DFT results

Formula  Case  Theory  Lower end of the Cu–Cu bond-length range [Å]  max. Cu-Cu bond distance [Å]  d(Cu–O_ads) [Å]
clean Cu(111) surface  surface Cu atom (bonded to 9 Cu, and to O of the adsorbate; 0.1 Å above the adsorbate-free surface's top heavy atom) beside intact adsorbed SiMe3(OH), adsorbate coverage of 1.14 per nm²  r²SCAN+rVV10  2.53  2.56  2.16